bare W(110) vs. amorphous Si3N4, NH2 and NH densities 4.3 and 4.3 nm⁻², initial uptake of tetrakis(ethylmethylamido)hafnium after the inhibitor acetic acid (100 Pa; a full layer wherever it stays), precursor gas at 10 Pa | transition-state theory on r²SCAN+rVV10 (no better than guessing on published processes) (remark: this method missed its lab check on sticking probabilities; first steps on ideal surfaces, not a film's selectivity; one patch of a glass that a learned potential made; the slab has a lower form; this approach missed its lab check on selectivity; uptake on Si3N4 may be too low; uptake on W(110) is rough) | log10 of the uptake rate on W(110) over that on Si3N4 (150 °C): -22.7 | log10 of the uptake rate on W(110) over that on Si3N4 (250 °C): -18.4 | log10 of the uptake rate on W(110) over that on Si3N4 (350 °C): -15.5